{"compound": "Ca6N3I2Br", "space_group": "P-3m1, no. 164", "method": "r²SCAN", "LTC in the direction of easiest heat flow at room temperature from the phonon Boltzmann equation at the r2SCAN level [W/m·K]": 4.83}
{"compound": "GaCr(BO3)2", "space_group": "R-3, no. 148", "method": "r²SCAN+U", "remark": "without scattering by spins", "lattice thermal conductivity along the a axis at room temperature from the Boltzmann transport equation with r2SCAN+U [W/m·K]": 24.68, "lattice contribution to the thermal conductivity along b at room temperature (Peierls–Boltzmann equation, r2SCAN with a Hubbard U correction) [W/m·K]": 24.68, "phonon thermal conductivity in the c direction at room temperature from the BTE with r2SCAN+U force constants [W/m·K]": 22.14, "r2SCAN+U Boltzmann-transport lattice thermal conductivity κ_l along the highest-κ direction at room temperature [W/m·K]": 24.68, "r2SCAN+U BTE mean phonon thermal conductivity at room temperature neglecting phonon-isotope scattering [W/m·K]": 24.32}
{"compound": "(103)-oriented MnFeGa surface", "space_group": "P4/nmm, no. 129", "method": "r²SCAN", "surface energy σ [J/m2]": 1.6}
{"compound": "scandium(III) selenide", "space_group": "Fddd, no. 70", "method": "r²SCAN", "formation energy from the elements [eV per atom]": -2.0}
{"compound": "SrIrSi3", "space_group": "I4mm, no. 107", "method": "r²SCAN", "compression modulus [GPa]": 112}
{"compound": "Th2C2As", "space_group": "C2/m, no. 12", "system": "spin-orbit: if heavy", "method": "the Boltzmann equation for a metal (r²SCAN, scaled by Ziman's formula, with PBEsol's spin-orbit correction)", "phonon contribution to the electrical resistivity at 77 K (Ziman formula) [μΩ-cm]": 5.36}
{"compound": "ordered Ga0.75Al0.25N", "space_group": "Pm, no. 6", "method": "r²SCAN", "volume per atom [Å³/atom]": 11}
{"compound": "Zn3V2O8", "space_group": "C2/m", "method": "Boltzmann equation in the hybrid HSE06", "off-diagonal fraction κ_OD/κ_L at room temperature from phonon Boltzmann transport at the HSE06 level [%]": 16.52, "ratio of maximum to minimum directional lattice thermal conductivity at room temperature from the Boltzmann transport equation with HSE06": 1.33, "smallest principal value of the HSE06 BTE lattice thermal conductivity tensor at room temperature [W/m·K]": 2.87, "mean relative phonon linewidth at room temperature (HSE06) [%]": 4.8, "orientation-averaged phonon thermal conductivity at room temperature calculated with the HSE06 hybrid functional [W/m·K]": 3.27}
{"compound": "PtTeIBr", "space_group": "P2_1/m, no. 11", "method": "rev-vdW-DF2", "net magnetic moment μ [Bohr magnetons per atom]": 0.0}
{"compound": "HfNb2P", "space_group": "Cmcm, no. 63", "method": "the bands' velocities (r²SCAN, with PBEsol's spin-orbit correction)", "plasma frequency (r2SCAN, with any SOC correction) [eV]": 3.66}
{"compound": "In3CrO6", "space_group": "Ia-3, no. 206", "method": "r²SCAN", "net magnetic moment μ [Bohr magnetons per atom]": 0.0}
{"compound": "(010)-oriented Li2Tl2GeTe4 surface", "space_group": "Ibam, no. 72", "method": "r²SCAN+rVV10", "ionization potential [eV]": 5.4}
{"compound": "La2PtSi2", "space_group": "C2/m, no. 12", "method": "r²SCAN", "net magnetic moment μ [Bohr magnetons per atom]": 0.0}
{"compound": "Ca3Al2GeAs", "space_group": "Imm2", "method": "isotropic Eliashberg theory in PBEsol", "isotropic Migdal–Eliashberg critical temperature [K]": 3.9}
{"compound": "(012)-oriented LuWN2 surface", "space_group": "Pnma, no. 62", "method": "r²SCAN+rVV10", "surface energy σ [J/m2]": 2.4}
{"compound": "CuHg2Se3", "space_group": "Imm2", "method": "r²SCAN, with independent particles", "film k at 365 nm": 1.24, "index of refraction of the film at 365 nm": 2.20}